| formula | space group | theory | result |
|---|---|---|---|
| Ni5 Pt4 | I4/mmm, no. 139 | DFT-r2SCAN | magnitude of m_s(Pt) with SOC 0.35 μ_B; net spin moment with SOC 5.54 μB per formula unit |
| Br8 Cs5 Rb3 | R-3m, no. 166 | r²SCAN+rVV10 | distance between the nearest rubidium and bromine atoms 3.47 Å; distance between the nearest cesium and bromine atoms 3.54 Å |